With DFT-HSE06, we obtain for a Li$_{\mathrm{Be}}$ center in bromellite (beryllia) (most stable configuration of each charge state) (remark: not checked against measurements) a (0/1-) level relative to the valence band maximum of 0.88 eV, a pressure derivative of the (0/-1) level position above the valence-band maximum of -3 meV/GPa and a d(E$_C$ − E$_T$)/dp, 0/-1 level of 53 meV/GPa.